Computed values

DFT (r2SCAN) gives Sc4Co2RhGa (space group R-3m) a Sc 3d partial density of states at the Fermi level per eV per Sc atom of 0.27, a Co 3d partial density of states at the Fermi level per eV per Co atom of 0.17, a Rh 4d partial density of states at the Fermi level per eV per Rh atom of 0.067, a Ga 4s partial density of states at the Fermi level per eV per Ga atom of 0.017 and a Ga 4p partial density of states at the Fermi level per eV per Ga atom of 0.16.
r²SCAN+rVV10 predicts that Ca4SnBi2 (space group C2/m) has a Ca 3d partial density of states at the Fermi level per eV per Ca atom of 0.001, a Sn 5s partial density of states at the Fermi level per eV per Sn atom of 0.00, a Sn 5p partial density of states at the Fermi level per eV per Sn atom of 0.002, a Bi 6s partial density of states at the Fermi level per eV per Bi atom of 0.00 and a Bi 6p partial density of states at the Fermi level per eV per Bi atom of 0.002.
r²SCAN+rVV10 gives La4SnSb2Te (space group I-4m2) a La 5d partial density of states at the Fermi level per eV per La atom of 0.17, a La 4f partial density of states at the Fermi level per eV per La atom of 0.031, a Sn 5s partial density of states at the Fermi level per eV per Sn atom of 0.001, a Sn 5p partial density of states at the Fermi level per eV per Sn atom of 0.32, a Sb 5s partial density of states at the Fermi level per eV per Sb atom of 0.001 and a Sb 5p partial density of states at the Fermi level per eV per Sb atom of 0.071.
DFT (r2SCAN) predicts that NbGe2 (space group I4/mmm) has a Nb 4d partial density of states at the Fermi level per eV per Nb atom of 0.57, a Ge 4s partial density of states at the Fermi level per eV per Ge atom of 0.019 and a Ge 4p partial density of states at the Fermi level per eV per Ge atom of 0.12.